crystal  system  functional  remark  result
a vacancy of N in free-standing monolayer h-BN  -  HSE06 hybrid DFT  such sites, shapes and spins missed their lab check  M<sub>tot</sub> (spin only, q = +1) 0.0 μB; M<sub>tot</sub> (spin only, q = 0) 1 μB; M<sub>tot</sub> (spin only, q = -1) 0.0 μB
interstitial Li in a-SiOₓ with stoichiometry parameter x = 1.75  charge: +1, configurational average over supercells  r2SCAN meta-GGA  the glass is a bond-switching model  total spin magnetic moment at the top of the migration barrier 0 μB; d<sub>min</sub>(Li–X), X = any atom, migration saddle point 1.90 angstrom; deformation energy of the glass at the diffusion transition state 0.70 eV
freestanding InSe monolayer with one Se atom replaced by CO  -  HSE06 hybrid DFT  such sites, shapes and spins missed their lab check  M<sub>tot</sub> (spin only, q = +2) 0.0 μB; M<sub>tot</sub> (spin only, q = +1) 1 μB; M<sub>tot</sub> (spin only, q = 0) 0.0 μB; M<sub>tot</sub> (spin only, q = -1) 1 μB; M<sub>tot</sub> (spin only, q = -2) 0.0 μB
an extra Mo atom in silicon-rich hydrogenated amorphous silicon nitride (SiN:H) with 13% H  charge 0, mean over cells  r2SCAN meta-GGA  the glass is a bond-switching model  total spin magnetic moment at the top of the migration barrier 1 μB; d<sub>min</sub>(Mo–X), X = any atom, migration saddle point 2.02 angstrom; deformation energy of the glass at the diffusion transition state 4.85 eV
freestanding 1T-SnS<sub>2</sub> monolayer with one Bi adatom  -  HSE06 hybrid DFT  a carrier spreads over the cell; such sites, shapes and spins missed their lab check  M<sub>tot</sub> (spin only, q = 0) 1 μB; nearest-neighbour Bi–S distance in charge state 0 2.65 angstrom; perpendicular height of the Bi atom above the sheet's outermost atomic plane for q = 0 0.84 angstrom; net atomic charge of Bi from Bader analysis, charge state 0 1.02 e
V_O with NH added, near the amorphous Al<sub>2</sub>O<sub>3</sub>/amorphous InGaZnO<sub>4</sub> interface  in the amorphous InGaZnO<sub>4</sub>, 6.4 Å away from interface 1  HSE06 hybrid DFT  one site in one model  net spin magnetic moment in charge state 0 0.00 μB
single Cl atom on a pristine freestanding hexagonal SiO<sub>2</sub> bilayer  at its deepest site  rev-vdW-DF2 on r²SCAN+rVV10 geometries  -  total magnetic moment 1 μB
near-interface H interstitial in Si<sub>3</sub>N<sub>4</sub>/Si(001)  0.3 Å into the Si from interface 2, bonded to 1 N at charge +1, bonded to 1 N at charge -1  HSE06 hybrid DFT  one site in one model; the H stays a proton, with its electrons on the stack's own atoms  net spin magnetic moment in charge state -1 0.00 μB; distance from the H atom to its nearest bonded neighbor, N, in the -1 charge state 1.008 angstrom; IAO partial charge on H (charge state -1) 0.27 e
vacant O site near the interface of SiO<sub>2</sub> on both polar faces of GaN  GaN(000-1)/a-SiO<sub>2</sub>, N face, interface 2, 4.8 Å into a-SiO<sub>2</sub>, site coordinated by 2 Si  HSE06 hybrid DFT  one site in one model  net spin magnetic moment in charge state +1 1 μB; R<sub>min</sub>(Si-Si) across the vacancy (charge +1) 3.10 angstrom; max. Hirshfeld spin per atom (Si, q = +1) 0.66 μB
vacant O site near the interface of (001)-oriented monoclinic HfO<sub>2</sub> on amorphous SiO<sub>2</sub>  0.5 Å into the monoclinic HfO2 from interface 2, at a site bonded to 2 Hf + 1 Si  HSE06 hybrid DFT  one site in one model  net spin magnetic moment in charge state -2 0.00 μB; shortest Si–Hf separation across the vacancy, charge state -2 2.71 angstrom
V_O near an interface of ZrO<sub>2</sub>/SiO<sub>2</sub>/Si(001)  SiO<sub>2</sub> side of interface 1 between the upper Si(001) surface and amorphous SiO<sub>2</sub>, depth 2.2 Å, site coordinated to 2 Si  HSE06 hybrid DFT  one site in one model  net spin magnetic moment in charge state +1 1 μB; R<sub>min</sub>(Si-Si) across the vacancy (charge +1) 2.93 angstrom; max. Hirshfeld spin per atom (Si, q = +1) 0.61 μB
an O vacancy with added H near the interface of amorphous Al2O3 on bixbyite In2O3(001)  4.7 Å into the bixbyite In2O3 from interface 1  HSE06 hybrid DFT  one site in one model; the passivant doesn't stay bonded at the defect  net spin magnetic moment in charge state +2 1 μB; distance from the H atom to its nearest bonded neighbor, O, in the +2 charge state 0.985 angstrom; IAO partial charge on H (charge state +2) 0.37 e; max. Hirshfeld spin per atom (In, q = +2) 0.16 μB
NH-decorated oxygen vacancy close to the a-SiO<sub>2</sub>/a-InGaZnO<sub>4</sub> interface in model 2  in the amorphous InGaZnO<sub>4</sub>, 1.3 Å away from interface 2  HSE06 hybrid DFT  one site in one model; the passivant doesn't stay bonded at the defect  net spin magnetic moment in charge state +4 0.00 μB
oxygen vacancy near the SiO<sub>2</sub>/Si(001) interface  0.2 Å into Si from interface 2, 2-fold Si-coordinated site  HSE06 hybrid DFT  one site in one model  net spin magnetic moment in charge state 0 0.00 μB; R<sub>min</sub>(Si-Si) across the vacancy (charge 0) 2.58 angstrom
oxygen vacancy near the Al<sub>2</sub>O<sub>3</sub>/Si(001) interface  in amorphous Al<sub>2</sub>O<sub>3</sub>, 6.7 Å from interface 1 (Al<sub>2</sub>O<sub>3</sub> on the top Si(001) surface), site bonded to 3 Al  HSE06 hybrid DFT  one site in one model  net spin magnetic moment in charge state +2 0.00 μB; R<sub>min</sub>(Al-Al) across the vacancy (charge +2) 4.09 angstrom
one molecule of NO on a pristine free-standing double layer of hexagonal SiO<sub>2</sub>  permeation TS  HSE06-D3(BJ) on r²SCAN+rVV10 geometries  -  total magnetic moment 1 μB; calculated E<sub>gap</sub>(Γ) for a sheet supercell of 84 atoms 2.72 eV
near-interface N-Ga3 dangling bond for Al₂O₃ on Al₀.₂₅Ga₀.₇₅N(0001)  d = 1.2 Å into Al₀.₂₅Ga₀.₇₅N, interface 2: N-polar Al₀.₂₅Ga₀.₇₅N(0001̄)/Al₂O₃  HSE06 hybrid DFT  one site in one model  net spin magnetic moment in charge state -1 0.00 μB; distance from the N atom to its nearest bonded neighbor, Ga, in the -1 charge state 1.864 angstrom; IAO partial charge on N (charge state -1) -0.91 e
nickel-doped penta-PdSe<sub>2</sub> monolayer, nickel on the palladium site, free-standing  -  HSE06 hybrid DFT  such sites, shapes and spins missed their lab check  M<sub>tot</sub> (spin only, q = 0) 0.0 μB; nearest-neighbour Ni–Se distance in charge state 0 2.33 angstrom; net atomic charge of Ni from Bader analysis, charge state 0 0.42 e; M<sub>tot</sub> (spin only, q = -1) 1 μB; nearest-neighbour Ni–Se distance in charge state -1 2.41 angstrom; net atomic charge of Ni from Bader analysis, charge state -1 0.42 e
a Si dangling bond (backed by three Si) near the interface of Al-doped HfO2/SiO2 on Si(001)  0.7 Å into the Si from interface 1, the upper (001) face of Si against SiO2  HSE06 hybrid DFT  one site in one model  net spin magnetic moment in charge state +1 0.00 μB; d(Si–Si), shortest bond of the Si atom, q = +1 2.276 angstrom; IAO partial charge on Si (charge state +1) 0.22 e
an adatom of H on free-standing monolayer WSe2 (2H) under 2% biaxial tension  -  HSE06 hybrid DFT  the same atoms are lower as another defect; such sites, shapes and spins missed their lab check  M<sub>tot</sub> (spin only, q = +1) 0.0 μB; nearest-neighbour H–W distance in charge state +1 1.73 angstrom; perpendicular height of the H atom above the sheet's outermost atomic plane for q = +1 0.14 angstrom; net atomic charge of H from Bader analysis, charge state +1 -0.08 e; M<sub>tot</sub> (spin only, q = 0) 1 μB; nearest-neighbour H–Se distance in charge state 0 1.54 angstrom
O-for-S substitution in suspended single-layer SnS with puckered (phosphorene-like) structure  -  HSE06 hybrid DFT  such sites, shapes and spins missed their lab check  M<sub>tot</sub> (spin only, q = +2) 0.0 μB; nearest-neighbour O–Sn distance in charge state +2 2.14 angstrom; net atomic charge of O from Bader analysis, charge state +2 -1.33 e; M<sub>tot</sub> (spin only, q = +1) 1 μB; nearest-neighbour O–Sn distance in charge state +1 2.04 angstrom; net atomic charge of O from Bader analysis, charge state +1 -1.32 e
Si(001)/Si<sub>4</sub>O<sub>5</sub>N<sub>2</sub> interface  Si dangling bond (backed by three Si, a centre of the Pb family) with added H near the interface, distance from interface 1 into the Si: 0.9 Å  HSE06 hybrid DFT  one site in one model  net spin magnetic moment in charge state 0 0.00 μB
near-interface oxygen vacancy at the Al<sub>2</sub>O<sub>3</sub>/In<sub>0.5</sub>Ga<sub>0.5</sub>As(001) interface with cation termination  0.8 Å into the amorphous Al2O3 from interface 2, the lower cation-terminated (001) face of In0.5Ga0.5As against Al2O3, at a site bonded to 1 Al + 1 Ga + 1 In  HSE06 hybrid DFT  one site in one model  net spin magnetic moment in charge state -2 0.00 μB; shortest Al–In separation across the vacancy, charge state -2 2.71 angstrom
O vacancy near the o-Hf<sub>0.5</sub>Zr<sub>0.5</sub>O<sub>2</sub>(100)/a-SiO<sub>2</sub> interface  5.9 Å into the orthorhombic Hf<sub>0.5</sub>Zr<sub>0.5</sub>O<sub>2</sub> layer from interface 1, coordinated by 1 Hf plus 2 Zr  HSE06 hybrid DFT  one site in one model  net spin magnetic moment in charge state 0 0.00 μB; shortest Hf–Zr separation across the vacancy, charge state 0 3.43 angstrom
one He atom on free-standing monolayer 1H-MoS2 with one Mo vacancy  in its well within the opening  r²SCAN+rVV10  -  total magnetic moment 0.00 μB
unsupported single-layer h-BN containing one N monovacancy (V_N) with a single C atom on it  the relaxed defect's two sides differ, and one is called the upper, where it lands from above  rev-vdW-DF2 on r²SCAN+rVV10 geometries  -  total magnetic moment 1 μB
S replacing one Se atom in an isolated Janus WSSe monolayer of 2H type  -  HSE06 hybrid DFT  such sites, shapes and spins missed their lab check  M<sub>tot</sub> (spin only, q = 0) 0.0 μB
In-for-Sn substitution in suspended single-layer SnSe with puckered (phosphorene-like) structure  -  HSE06 hybrid DFT  such sites, shapes and spins missed their lab check  M<sub>tot</sub> (spin only, q = +1) 0.0 μB; nearest-neighbour In–Se distance in charge state +1 2.60 angstrom; net atomic charge of In from Bader analysis, charge state +1 1.15 e; M<sub>tot</sub> (spin only, q = 0) 1 μB; nearest-neighbour In–Se distance in charge state 0 2.69 angstrom; net atomic charge of In from Bader analysis, charge state 0 0.86 e
near-interfacial V_O in an amorphous Al<sub>2</sub>O<sub>3</sub>/In<sub>3</sub>GaZn<sub>2</sub>O<sub>8</sub> bilayer, both layers amorphous  layer: amorphous Al<sub>2</sub>O<sub>3</sub>, distance from interface 2: 4.2 Å, bonded atoms: 3 Al  HSE06 hybrid DFT  one site in one model  net spin magnetic moment in charge state 0 0.00 μB; R<sub>min</sub>(Al-Al) across the vacancy (charge 0) 2.79 angstrom
Nb on Hf's site beside a vacancy of S in free-standing monolayer 1T-HfS2  -  HSE06 hybrid DFT  such sites, shapes and spins missed their lab check  M<sub>tot</sub> (spin only, q = 0) 3 μB; nearest-neighbour Nb–S distance in charge state 0 2.40 angstrom; net atomic charge of Nb from Bader analysis, charge state 0 1.52 e; M<sub>tot</sub> (spin only, q = -1) 4 μB; nearest-neighbour Nb–S distance in charge state -1 2.48 angstrom; net atomic charge of Nb from Bader analysis, charge state -1 1.40 e
an O vacancy with added N near the interface of amorphous HfO2 on amorphous InGa3Zn2O8  0.7 Å into the amorphous InGa3Zn2O8 from interface 1  HSE06 hybrid DFT  one site in one model  net spin magnetic moment in charge state +3 0.00 μB; distance from the N atom to its nearest bonded neighbor, O, in the +3 charge state 1.416 angstrom; IAO partial charge on N (charge state +3) -0.23 e
a Ge dangling bond (backed by two Si and one Ge) near the interface of SiO2 on relaxed Si0.25Ge0.75(001)  1.4 Å into the Si0.25Ge0.75 from interface 1  HSE06 hybrid DFT  one site in one model  net spin magnetic moment in charge state -1 0.00 μB; distance from the Ge atom to its nearest bonded neighbor, Si, in the -1 charge state 2.417 angstrom; IAO partial charge on Ge (charge state -1) -0.23 e